two-atom system of uncharged He and V in free space, lowest electronic state found, positive if the V end is positive by scalar-relativistic r²SCAN => μ at 1.2 Å separation 0.24 D, μ at 1.3 Å separation -0.11 D, μ at 1.4 Å separation -0.42 D, μ at 1.5 Å separation -0.68 D, μ at 1.6 Å separation -0.87 D, μ at 1.8 Å separation -1.08 D
gaseous Ta(NMe2)5 by PBE0-D3(BJ) => magnitude of the dipole moment 0.72 D, highest occupied molecular orbital (HOMO) energy -5.47 eV, calculated HOMO-LUMO separation 5.19 eV, ZPVE 1076.7 kJ mol⁻¹, standard-state entropy at 298 K 671 J/(mol K), harmonic ν̃ of the most intense IR band 2969 1/cm
gaseous V(O)H3 by PBE0-D3(BJ) => magnitude of the dipole moment 1.90 D, highest occupied molecular orbital (HOMO) energy -9.47 eV, calculated HOMO-LUMO separation 6.14 eV, ZPVE 59.8 kJ mol⁻¹, standard-state entropy at 298 K 247 J/(mol K), harmonic ν̃ of the most intense IR band 1868 1/cm
two-atom system of uncharged B and Ne in free space, lowest electronic state found, positive if the Ne end is positive by scalar-relativistic r²SCAN => μ at 0.05 Å separation 0.35 D, μ at 0.07 Å separation -0.75 D, μ at 0.1 Å separation -1.35 D, μ at 0.125 Å separation -1.79 D, μ at 0.15 Å separation -0.51 D, μ at 0.2 Å separation -0.91 D
two-atom system of uncharged He and Ir in free space, lowest electronic state found, positive if the Ir end is positive by scalar-relativistic r²SCAN => μ at 0.1 Å separation 0.11 D, μ at 0.125 Å separation 0.13 D, μ at 0.15 Å separation 0.16 D, μ at 0.2 Å separation 0.22 D, μ at 0.25 Å separation 0.28 D, μ at 0.3 Å separation 0.37 D
gaseous BH3(thf), name: trihydrido(tetrahydrofuran)boron by ωB97M-V without VV10//ωB97X-D3(BJ) => magnitude of the dipole moment 5.51 D
two-atom system of uncharged Y and Bi in free space, lowest electronic state found, positive if the Bi end is positive by scalar-relativistic r²SCAN => μ at 1.4 Å separation -1.70 D, μ at 1.5 Å separation -1.80 D, μ at 1.6 Å separation -1.71 D, μ at 1.8 Å separation -1.18 D, μ at 2 Å separation -2.79 D, μ at 2.2 Å separation -4.35 D
gaseous MoCl(CO), name: carbonylchloromolybdenum by ωB97M-V without VV10//ωB97X-D3(BJ) => magnitude of the dipole moment 3.42 D
gaseous Ti(SiH3)CpCl2 by ωB97X-D3(BJ) => permanent electric dipole moment (μ) 4.17 D
gaseous CaF, name: calcium monofluoride by ωB97M-V without VV10//ωB97X-D3(BJ) => magnitude of the dipole moment 3.17 D
gaseous MoH2(SiH3)Cp by ωB97X-D3(BJ) => permanent electric dipole moment (μ) 2.17 D
an isolated pair of neutral Mn and Zr atoms, lowest electronic state found, positive if the Zr end is positive by scalar-relativistic r²SCAN => μ at 0.25 Å separation 5.28 D, μ at 0.3 Å separation 2.66 D, μ at 0.35 Å separation 2.49 D, μ at 0.4 Å separation 1.90 D, μ at 0.45 Å separation 0.30 D, μ at 0.5 Å separation -1.05 D
gaseous SiCl2(NH2)2, name: diaminodichlorosilane by ωB97M-V without VV10//ωB97X-D3(BJ) => magnitude of the dipole moment 2.29 D
gaseous TiF4(NH2Me) by PBE0-D3(BJ) => magnitude of the dipole moment 5.41 D, highest occupied molecular orbital (HOMO) energy -9.35 eV, calculated HOMO-LUMO separation 7.14 eV, ZPVE 203.1 kJ mol⁻¹, standard-state entropy at 298 K 401 J/(mol K), harmonic ν̃ of the most intense IR band 759 1/cm
gaseous NiH, name: nickel monohydride by ωB97M-V without VV10//ωB97X-D3(BJ) => magnitude of the dipole moment 2.69 D
gaseous ZrF(NMe2), name: (dimethylamido)fluorozirconium by ωB97M-V without VV10//ωB97X-D3(BJ) (remark: a ground state's spin is unsure) => magnitude of the dipole moment 2.96 D
gaseous SiMe3(SMe) by PBE0-D3(BJ) => magnitude of the dipole moment 1.72 D, highest occupied molecular orbital (HOMO) energy -6.52 eV, calculated HOMO-LUMO separation 6.22 eV, ZPVE 394.2 kJ mol⁻¹, standard-state entropy at 298 K 417 J/(mol K), harmonic ν̃ of the most intense IR band 861 1/cm
gaseous Al(N(CH3)2)F2 by ωB97X-D3(BJ) => permanent electric dipole moment (μ) 2.44 D
two-atom system of uncharged Se and Hg in free space, lowest electronic state found, positive if the Hg end is positive by scalar-relativistic r²SCAN => μ at 0.8 Å separation -0.41 D, μ at 0.9 Å separation -1.28 D, μ at 1 Å separation -0.49 D, μ at 1.1 Å separation 0.28 D, μ at 1.2 Å separation 0.87 D, μ at 1.3 Å separation 1.33 D
an isolated pair of neutral Ni and Pb atoms, lowest electronic state found, positive if the Pb end is positive by scalar-relativistic r²SCAN => μ at 0.8 Å separation 0.98 D, μ at 0.9 Å separation -0.86 D, μ at 1 Å separation 1.70 D, μ at 1.1 Å separation 0.18 D, μ at 1.2 Å separation -0.43 D, μ at 1.3 Å separation -0.30 D
gaseous Co(triaz)2, triaz: 1,3-diisopropyltriazenido by PBE0-D3(BJ) (remark: a ground state's spin is unsure) => magnitude of the dipole moment 0.01 D, highest occupied molecular orbital (HOMO) energy -6.00 eV, calculated HOMO-LUMO separation 4.56 eV, ZPVE 1070.1 kJ mol⁻¹, standard-state entropy at 298 K 731 J/(mol K), harmonic ν̃ of the most intense IR band 1396 1/cm
gaseous Cr(CO)5(NMe3) by PBE0-D3(BJ) => magnitude of the dipole moment 5.81 D, highest occupied molecular orbital (HOMO) energy -6.39 eV, calculated HOMO-LUMO separation 4.75 eV, ZPVE 439.8 kJ mol⁻¹, standard-state entropy at 298 K 529 J/(mol K), harmonic ν̃ of the most intense IR band 2048 1/cm
gaseous SiBr by PBE0-D3(BJ) => magnitude of the dipole moment 0.73 D, highest occupied molecular orbital (HOMO) energy -5.25 eV, calculated HOMO-LUMO separation 2.11 eV, ZPVE 2.5 kJ mol⁻¹, standard-state entropy at 298 K 247 J/(mol K), harmonic ν̃ of the most intense IR band 420 1/cm
gaseous GeMe3(NCO), name: (isocyanato)trimethylgermane by ωB97M-V without VV10//ωB97X-D3(BJ) => magnitude of the dipole moment 4.06 D